First-principles data

Formula & Space group & System & Functional & Remark & Result & measured \\
\hline
AlBiTe$_3$(001) slab & P2$_1$/m, no. 11 & film thickness 21.4 Å & DFT-r2SCAN & - & CBM depth below vacuum 4.00 eV & - \\
AlRuCaBaO$_6$ & F$\bar{4}$3m, no. 216 & - & DFT-HSE06 & not the ground state & Debye temperature Θ$_D$ from the average sound velocity 636.7 K & - \\
Hf2SSe3 & Pmn21 & sheet, 2 layers & HISS & doubtful & ionisation energy 6.48 eV & - \\
TaSn2S2Se4 & P3m1 & N substituting for S (next to 3 Ta), 1 in 8 & HSE06+D3(BJ) & - & density of states within about 0.4 eV of the Fermi energy 0.146 states/eV per atom & - \\
RhTa$_4$ & - & thin (110)-oriented layer, ~10 Å slab cut parallel to {310} of the cubic parent structure, with V occupying the outermost Ta sites & DFT-r2SCAN & doubtful & workfunction 4.03 eV & - \\
Co$_4$ScMgB$_4$ & P4/mmm, no. 123 & neutral Co antisite on the B site (site 2 of 2), 40-atom simulation cell & DFT-HSE06 & - & density of states within about 0.4 eV of the Fermi energy 0.287 states/eV per atom & - \\
AlAgO$_2$(100) slab & Pna2$_1$, no. 33 & film thickness 10.7 Å & DFT-PBEsol & - & calculated smallest valence-to-conduction band gap at the same k-point 0.949 eV & - \\
ZnMn$_2$O$_6$(10$\bar{1}$0) slab & P$\bar{3}$1m, no. 162 & film thickness 12.4 Å & DFT-HSE06 & - & net spin moment 0.44 μB per atom & - \\
WZ GaAs & - & Ni replacing Ga, 1 out of 18 & DFT-PBEsol & doubtful & substitution energy E$_{sub}$ 1.35 eV & - \\
CaMgTaN3 & P21/m & - & BEEF-vdW & - & directionally averaged hole effective mass (harmonic mean) 0.826 m₀ & - \\
Zn4Sn3SiP8 & C2 & - & WC & doubtful: it includes the strain energy of another functional's geometry & E$_{form}$ -0.19 eV atom⁻¹ & - \\
zircon-type VYO$_4$ & - & Pd replacing Y, 1 out of 8 & DFT-HSE06 & - & calculated maximum bandgap in the neighbourhood of the Fermi energy 2.712 eV; calculated occupied-unoccupied gap 2.712 eV; net spin magnetization integrated over the cell 1 μ_B; maximum spin magnetic moment on a single atom 0.597 μ_B & undoped VYO4 (I41/amd): band gap 3.8 eV \\
Cs2K2OsO4 & C2/m & - & DFT-HSE06 & - & maximum spin magnetic moment on a single atom 0.995 μ_B & - \\
L12 FeNi$_3$ & Pm$\bar{3}$m, no. 221 & Ti replacing Fe, 11.1% Ti substitution & DFT-PBEsol & - & density of states within about 0.4 eV of the Fermi energy 0.863 states/eV per atom; electron spin polarization in an energy window around E$_F$ -51.49 %; net spin magnetization integrated over the cell 37.83 μ_B; maximum spin magnetic moment on a single atom 2.901 μ_B & - \\
Pd3InSn & C2/m & (100) surface, 19.4 Å film & DFT-r2SCAN & - & surface energy σ 0.91 J m-2 & - \\
Ta3Pt4 & I4/mmm & (110) surface, 7.1 Å film & DFT-PBEsol & - & density of states within about 0.2 eV of the Fermi energy 0.643 states/eV per atom & - \\